{"compound": "a-InGaZnO4 surface at a coverage of 6.9 OH/nm²", "system": "band of the bend of OH bonded to Ga (the lower in wavenumber of 2 such; one mode per cell) at the reacting site after the step O-ZrCl3* + H2O → O-ZrCl2(OH)* + HCl (earlier: ZrCl4 binds at O-H and loses Cl as HCl), 1.2 nm² surface cell", "method": "r2SCAN+rVV10", "remark": "not checked against measurements; one small patch, and a learned potential made the glass; other bonds also changed, which the equation doesn't show; the product may have lower forms", "IR intensity per cell with the field normal to the surface [km/mol]": 11}
{"compound": "bare iridium (111) substrate", "system": "band of the bend of CH bonded to two C and Ir (mixed with the bend of CH bonded to two C and Pt; the 2nd highest in wavenumber of 6 such; one mode per cell) at the reacting site after the step Pt(MeCp)Me3 → Pt(MeCp)Me2* + Me*, 1.0 nm² surface cell", "method": "rev-vdW-DF2", "remark": "not checked against measurements; other bonds also changed, which the equation doesn't show; the product may have lower forms", "IR intensity per cell with the field normal to the surface [km/mol]": 0.1}
{"compound": "(0001) surface of β-Si3N4 bearing 6.0 NH2 and 6.0 NH per square nanometer", "system": "band of the bend of NH bonded to two Si (the highest in wavenumber of 3 such; one mode per cell) at the reacting site after the step N-H* + Si(nPr)Cl3 → N-Si(nPr)Cl2* + HCl, 1.5 nm² surface cell", "method": "GGA-PBEsol", "remark": "not checked against measurements; the product may have lower forms", "IR intensity per cell with the field normal to the surface [km/mol]": 91}
{"compound": "α-cristobalite SiO2(101) with a single-silanol density of 4.9 nm⁻²", "system": "band of the rock of CH3 bonded to Si (mixed with the antisymmetric Si-C stretch of CH3 bonded to Si; the 2nd highest in wavenumber of 3 such; 2 modes per cell) at the reacting site before the step O-SiMe3* + InMe3 → O-InMe2* + SiMe4 (earlier: SiMe3(NMe2) binds at O-H and loses NMe2 as HNMe2), 1.6 nm² surface cell", "method": "GGA-PBEsol", "remark": "not checked against measurements; rough, from few k-points", "absolute IR intensity A per cell (E ∥ surface, both directions summed) [km/mol]": 97}
{"compound": "bare molybdenum (110) substrate", "system": "band of the Mo-N stretch of NH2 bonded to Mo and N (mixed with the skeletal bend at NH bonded to two Mo and N; antisymmetric Mo-N stretch of NH bonded to two Mo and N; one mode per cell) at the reacting site after the step N2H4 → NHNH2* + H* (N2H4 dissociates at a bond to H), 1.1 nm² surface cell", "method": "rev-vdW-DF2", "remark": "not checked against measurements; the product may have lower forms", "IR intensity per cell with the field normal to the surface [km/mol]": 0.2}
{"compound": "otherwise clean Si(111)-2×2 with adatoms", "system": "band of the bend of GeH bonded to three Si (2 modes per cell) at the reacting site before the step Cl* + H* → HCl(g) (at an adatom and the nearest rest atom (Si-Cl and Ge-H)), 1.5 nm² surface cell", "method": "GGA-PBEsol", "remark": "not checked against measurements; rough, from few k-points", "absolute IR intensity A per cell (E ∥ surface, both directions summed) [km/mol]": 570}
{"compound": "bare rhodium (111) substrate", "system": "band of the rock of CH3 bonded to N (the 3rd highest in wavenumber of 3 such; one mode per cell) at the reacting site after the step SiMe3(NMe2) → SiMe3* + NMe2*, 1.0 nm² surface cell", "method": "rev-vdW-DF2", "remark": "not checked against measurements; the product may have lower forms", "IR intensity per cell with the field normal to the surface [km/mol]": 0.0}
{"compound": "hydroxyl-terminated monoclinic HfO2(-111) with 2.3 terminal and 2.3 bridged OH per nm²", "system": "band of the O-H stretch of OH bonded to two Hf (2 modes per cell) at the reacting site before the step O-H* + RuCp2 → O-Ru(C5H5)* + CpH, 1.3 nm² surface cell", "method": "rev-vdW-DF2", "remark": "not checked against measurements", "IR intensity per cell with the field normal to the surface [km/mol]": 15}
{"compound": "bare ruthenium (0001) substrate", "system": "band of the symmetric Ru-Si stretch of Si bonded to three Ru (one mode per cell) at the reacting site after the step SiH2Cl* → SiH2* + Cl* (earlier: SiH2Cl2 dissociates at its bond to Cl), 1.0 nm² surface cell", "method": "rev-vdW-DF2", "remark": "not checked against measurements; two H had left the Si atom beforehand, which the equation doesn't show; the product may have lower forms", "IR intensity per cell with the field normal to the surface [km/mol]": 0.1}
{"compound": "bare copper (111) substrate", "system": "band of the skeletal bend at CH bonded to two C (mixed with the bend of CH bonded to two C and Cu; C-C stretch of CH bonded to two C; the 2nd highest in wavenumber of 5 such; one mode per cell) at the reacting site after the step aniline → NHPh* + H* (aniline dissociates at a bond to H), 0.9 nm² surface cell", "method": "r2SCAN+rVV10", "remark": "not checked against measurements; the product may have lower forms", "IR intensity per cell with the field normal to the surface [km/mol]": 0.5}
{"compound": "otherwise clean Si0.75Ge0.25(001)-2×1", "system": "band of the bend of SiH bonded to three Si (2 modes per cell) at the reacting site before the step Cl* + H* → HCl(g) (at the two atoms of one dimer (Si-Cl and Si-H)), 2.4 nm² cell", "method": "GGA-PBEsol", "remark": "not checked against measurements", "IR intensity per cell with the field normal to the surface [km/mol]": 1.6}
{"compound": "4H-SiC(0001) surface with each topmost Si atom terminated by one OH group", "system": "band of the bend of OH bonded to Si (the 2nd highest in wavenumber of 4 such; one mode per cell) at the reacting site after the step O-H* + Hf(NMe2)4 → O-Hf(NMe2)3* + HNMe2, 1.0 nm² surface cell", "method": "rev-vdW-DF2", "remark": "not checked against measurements; an idealized termination; the product may have lower forms", "IR intensity per cell with the field normal to the surface [km/mol]": 33}
{"compound": "hydroxyl-terminated α-Al2O3(0001) (15.3 μ-OH/nm²)", "system": "band of the bend of OH bonded to two Al (the 3rd highest in wavenumber of 3 such; 4 modes per cell) at the reacting site after the step O-H* + (O)2HfCl2* → (O)3HfCl* + HCl (earlier: HfCl4 binds at O-H and loses Cl as HCl, then the grafted group loses Cl as HCl to another O-H), 1.4 nm² surface cell", "method": "GGA-PBEsol", "remark": "not checked against measurements; the product may have lower forms; less sure, as it couples to atoms that were held; rough, from few k-points", "absolute IR intensity A per cell (E ∥ surface, both directions summed) [km/mol]": 690}
{"compound": "O/W(110) (2×1), 0.5 ML in threefold hollow sites", "system": "band of the antisymmetric deformation of CH3 bonded to N (mixed with the umbrella of CH3 bonded to N; 4 modes per cell) at the reacting site after the step SiMe3(NMe2) → SiMe3* + NMe2*, 1.1 nm² surface cell", "method": "rev-vdW-DF2", "remark": "not checked against measurements; the product may have lower forms", "IR intensity per cell with the field normal to the surface [km/mol]": 0.5}
{"compound": "bare InP(110) surface", "system": "band of the rock of CH3 bonded to Si (mixed with the antisymmetric Si-C stretch of CH3 bonded to Si; the 3rd highest in wavenumber of 4 such; 2 modes per cell) at the reacting site after the step SiMe3(NMe2) → SiMe3* + NMe2*, 1.5 nm² surface cell", "method": "GGA-PBEsol", "remark": "not checked against measurements; the product may have lower forms; rough, from few k-points", "absolute IR intensity A per cell (E ∥ surface, both directions summed) [km/mol]": 34}
{"compound": "zinc-blende ZnS(110) slab bearing two intact H2S, one SH and one H for every three surface Zn atoms", "system": "band of the symmetric Si-C stretch of CH3 bonded to Si (one mode per cell) at the reacting site after the step S-H* + SiMe3(NMe2) → S-SiMe3* + HNMe2, 1.2 nm² surface cell", "method": "GGA-PBEsol", "remark": "not checked against measurements; the product may have lower forms", "IR intensity per cell with the field normal to the surface [km/mol]": 6.4}